At the DFT (r2SCAN) level, the (110) surface of Ga2Al7 in Immm shows a surface formation energy of 0.83 J m-2.